Simulation summary

At the HSE06+D3 level, C4F6 (space group R-3m) (biaxially strained by +3% in the (0001) plane) shows a lowest Γ-point phonon frequency excluding acoustic modes (imaginary reported as negative) of -35.27 cm^-1.
At the MACE-MPA-0 (machine-learned potential) level, KAu2AsO4 (space group I222) shows a lowest Γ-point phonon frequency excluding acoustic modes (imaginary reported as negative) of 30.48 cm^-1.
According to PET-OMAD-S (machine-learned potential), Ta3WS6 (space group R3) has a lowest Γ-point phonon frequency excluding acoustic modes (imaginary reported as negative) of 106.5 cm^-1.
According to PET-OMat-S (machine-learned potential), InSnSb (space group I4mm) has a lowest Γ-point phonon frequency excluding acoustic modes (imaginary reported as negative) of 51.29 cm^-1.
At the PBEsol level, V2FePt9 (space group P4/mmm) shows a lowest Γ-point phonon frequency excluding acoustic modes (imaginary reported as negative) of 67.55 cm^-1.
According to HSE06, TaMn4Al3 (space group P4/mmm) (remark: doubtful) has a lowest Γ-point phonon frequency excluding acoustic modes (imaginary reported as negative) of 91.10 cm^-1.
At the MACE-MPA-0+D3(BJ) (machine-learned potential) level, ScCuHfSe4 (space group Imma) shows a lowest Γ-point phonon frequency excluding acoustic modes (imaginary reported as negative) of 49.22 cm^-1.
At the MACE-MPA-0 (machine-learned potential) level, MnRhAgSn (space group F-43m) shows a lowest Γ-point phonon frequency excluding acoustic modes (imaginary reported as negative) of 97.26 cm^-1.